We ran GGA-PBEsol on K4ZnP2 [R-3m] (+4.5% biaxial strain in the (0001) plane) and found that its strain normal to the (0001) plane is -1.411 %.
We ran GGA-PBEsol on BaSrTi2O6 [Fm-3m] (-1% biaxial strain in the (111) plane) and found that its volume is 12.1 Å³ per atom.